Calculated properties

Compound & Case & Functional & Remark & Quadrupole coupling C_Q of ¹⁷O [MHz] \\
\hline
low-density amorphous InGaZnO$_4$ (4.75 g/cm³) & O atom (bonded to 1 Ga and 2 Zn; 3.62 Å from the defect) at an O vacancy (charge +2; the missing O was bonded to 1 In and 2 Ga; nearest metals In at 2.5 Å, Ga at 2.6 Å, Ga at 2.8 Å, Zn at 3.3 Å and Zn at 3.3 Å) & HSE06 on r²SCAN geometries & such values missed their lab check; a learned potential made the glass & 5.31 \\